Computed values

triclinic F6 Pd1 V1 (space group P$\bar{1}$)
functional: r2SCAN+U
calculated density: 4.37 g/cm3
formation energy with respect to competing phases: -22 meV per atom

triclinic Ba1 Ga2 Se6 Sn1 (space group P1)
functional: r2SCAN+rVV10
calculated density: 5.21 g/cm3
formation energy with respect to competing phases: 34 meV per atom
cohesive energy of the solid: 3.79 eV atom⁻¹
measured: Ba1 Ga2 Se6 Sn1 (trigonal, R3): density 5.253 g/cm³ (153 K, X-ray density)

monoclinic Br5 O1 P1 (space group P2$_1$/m)
functional: r2SCAN+D4
calculated density: 3.11 g/cm3

monoclinic Ba2 Ge1 P2 (space group P2$_1$/c)
functional: r2SCAN+rVV10
calculated density: 4.62 g/cm3
formation energy with respect to competing phases: -33 meV per atom
cohesive energy of the solid: 4.19 eV atom⁻¹

orthorhombic mercury selenide (space group Pnma)
functional: r2SCAN+D4
calculated density: 8.37 g/cm3
formation energy with respect to competing phases: 35 meV per atom
measured: HgSe (sphalerite, F-43m): density 8.25 g/cm³

B2P3 (space group Cmc21)
functional: r2SCAN+rVV10
calculated density: 2.86 g/cm3
formation energy with respect to competing phases: 25 meV per atom
cohesive energy of the solid: 5.02 eV atom⁻¹

monoclinic Mn1 Na2 Ni1 O4 (space group P2/c)
functional: r2SCAN+U
calculated density: 4.61 g/cm3
formation energy with respect to competing phases: -35 meV per atom

rhombohedral Cl9 Fe2 K3 (space group R3m)
functional: r2SCAN+U+rVV10
calculated density: 2.60 g/cm3
formation energy with respect to competing phases: -9 meV per atom

hexagonal C1 N1 V2 (space group P6$_3$/mmc)
functional: r²SCAN
calculated density: 5.99 g/cm3
formation energy with respect to competing phases: 148 meV per atom
cohesive energy of the solid: 6.27 eV atom⁻¹
N(E$_F$): 0.50 per eV per atom

tetragonal Mn1 O4 Ti2 (space group I4$_1$/a)
functional: r2SCAN+U
calculated density: 4.38 g/cm3
formation energy with respect to competing phases: -2 meV per atom
measured: Mn1 O4 Ti2 (spinel, Fd-3m): density 4.37 g/cm³ (pycnometry)

tetragonal Cu2 Te4 Tl2 Zr1 (space group P4$_2$/nnm), spin-paired calculation
functional: r²SCAN
calculated density: 6.97 g/cm3
cohesive energy of the solid: 3.47 eV atom⁻¹

hexagonal Dy1 In1 Pt1 (space group P$\bar{6}$2m)
functional: GGA-PBE
calculated density: 11.90 g/cm3
formation energy with respect to competing phases: -65 meV per atom
N(E$_F$): 0.84 per eV per atom

tetragonal Ga1 Nb3 Ti4 (space group P4/mmm)
functional: GGA-PBE
calculated density: 6.59 g/cm3
cohesive energy of the solid: 5.69 eV atom⁻¹
N(E$_F$): 1.17 per eV per atom

cubic Cd1 Hf1 Ni4 (space group F$\bar{4}$3m)
functional: r²SCAN
calculated density: 11.07 g/cm3
formation energy with respect to competing phases: -1 meV per atom
cohesive energy of the solid: 4.68 eV atom⁻¹
N(E$_F$): 0.70 per eV per atom

tetragonal C2 Co1 K2 O6 (space group I$\bar{4}$2d)
functional: r2SCAN+rVV10
calculated density: 2.81 g/cm3
formation energy with respect to competing phases: 89 meV per atom
cohesive energy of the solid: 5.20 eV atom⁻¹

orthorhombic Pb2 Se1 Y1 Zr5 (space group Amm2)
functional: r²SCAN
calculated density: 8.29 g/cm3
formation energy with respect to competing phases: 70 meV per atom
cohesive energy of the solid: 5.13 eV atom⁻¹
N(E$_F$): 0.34 per eV per atom

monoclinic F6 Li2 Rb1 Y1 (space group C2/m)
functional: r²SCAN
calculated density: 4.00 g/cm3
cohesive energy of the solid: 4.95 eV atom⁻¹

CsTlCd2Br6 (space group P1), no spin
functional: r²SCAN
calculated density: 4.99 g/cm3
cohesive energy of the solid: 2.54 eV atom⁻¹

tetragonal manganese ferrite (space group I$\bar{4}$)
functional: r2SCAN+U
calculated density: 3.93 g/cm3
measured: MnFe2O4 (spinel, Fd-3m): density 5 g/cm³ (293 K)

trigonal Al1 Mg2 Sc1 Te5 (space group P3m1)
functional: r2SCAN+rVV10
calculated density: 4.57 g/cm3
cohesive energy of the solid: 3.60 eV atom⁻¹

monoclinic osmium dioxide (space group C2/m)
functional: GGA-PBEsol
calculated density: 11.92 g/cm3
N(E$_F$): 0.57 per eV per atom
measured: OsO2 (rutile, P42/mnm): density 11.4 g/cm³

LiYPtPb (space group F-43m)
functional: GGA-PBE
calculated density: 10.31 g/cm3
formation energy with respect to competing phases: 32 meV per atom
cohesive energy of the solid: 4.31 eV atom⁻¹
N(E$_F$): 0.01 per eV per atom

CsRb4Br5 (space group I4/mmm)
functional: r2SCAN+rVV10
calculated density: 3.48 g/cm3
formation energy with respect to competing phases: 18 meV per atom
cohesive energy of the solid: 3.13 eV atom⁻¹

trigonal F6 In1 K1 Ni1 (space group P312)
functional: r2SCAN+U
calculated density: 3.71 g/cm3
formation energy with respect to competing phases: 28 meV per atom